Calculated properties

* Sn2SrRb2Se4(010) (space group C2/m), 4.2 Å thick film: r2SCAN γ_surf 0.27 J m-2
* CaBa8(101) (space group I4/mmm), 11.2 Å thick film: HSE06 (remark: doubtful: it includes the strain energy of another functional's geometry) γ_surf 0.36 J m-2
* CuAgScY(110) (space group P4mm), 7.2 Å thick film: r2SCAN γ_surf 1.19 J m-2
* VIn2O5(001) (space group Cmcm), 15.4 Å thick film: r2SCAN γ_surf 0.79 J m-2
* CuBaAs(110) (space group I41md), 4.7 Å thick film: r²SCAN+SOC (remark: doubtful: it includes the strain energy of another functional's geometry) γ_surf 0.60 J m-2
* CuAgCo2(100) (space group I4/mmm), 7.1 Å thick film: vdW-DF (remark: doubtful: it includes the strain energy of another functional's geometry) γ_surf 1.42 J m-2
* ZrY2As3(100) (space group I4/mmm), 8.0 Å thick film: mBEEF (remark: doubtful: it includes the strain energy of another functional's geometry) γ_surf 1.22 J m-2
* ordered Sr0.5Ca0.5ZnSi(11-20) (space group P-3m1), 8.4 Å thick film: BEEF-vdW (remark: doubtful: it includes the strain energy of another functional's geometry) γ_surf 1.00 J m-2